formula, space group, case, method, remark, result
zircon-type ZrSiO₄, -, tin substituting for silicon, r²SCAN, the spin is unsure, unpaired electron count at charge +3 1; unpaired electron count at charge +2 0.0; unpaired electron count at charge 0 0.0; unpaired electron count at charge -2 0.0
alpha-Bi₂Se₃, -, "tin substituting for selenium, at the 6c position, 3 × Bi at ⟨d⟩ = 2.85 Å", r2SCAN+rVV10, -, unpaired electron count at charge +4 0.0; unpaired electron count at charge +3 1; unpaired electron count at charge 0 0.0; unpaired electron count at charge -1 1
YAl₃N₄, "Cm, monoclinic", "bismuth substituting for aluminum, ordered compound, not a random alloy, Wyckoff site 2a, 4 × N at d_avg = 1.96 Å", r²SCAN, -, "unpaired electron count at charge +2 0.0; unpaired electron count at charge +1 1; unpaired electron count at charge 0 0.0; unpaired electron count at charge -1 1; unpaired electron count at charge -2 0.0; Bi site-projected magnetic moment inside the PAW augmentation sphere, defect charge +1 0.03 μ_B"
ferroelectric LiTaO₃, -, platinum interstitial defect, r²SCAN, the spin is unsure; a lower state may be missing, unpaired electron count at charge 0 0.0; unpaired electron count at charge -2 0.0